First-principles data

a Si dangling bond (backed by three O) near the interface of SiO2 on Si0.5Ge0.5(001) strained to Si, 3.6 Å into the amorphous SiO2 from interface 2, total charge 0, reaction: Si• + NH3 → Si-NH2 + H
functional: LC-ωPBE
remark: one path at one site in one model; the bonds that change differ from those named; an end point may not be fully relaxed; the products have a lower arrangement; not checked against measurements
final-state energy relative to the isolated neutral dangling bond and gas-phase NH$_3$: -0.08 eV